Compound; System; Method; Nearest-neighbour I_ads–Mo_surf distance [Å]; Nearest-neighbour Si_ads–Mo_surf distance [Å]; I–Si bond distance in the adsorbate [Å]; Si–H bond distance in the adsorbate [Å]
SiHI₂ on CO-covered, Si-terminated Mo₃Si(110) (CO coverage 3.0 nm⁻²); 1.35 nm² cell; rev-vdW-DF2; 2.96; 2.46; 2.66; 1.51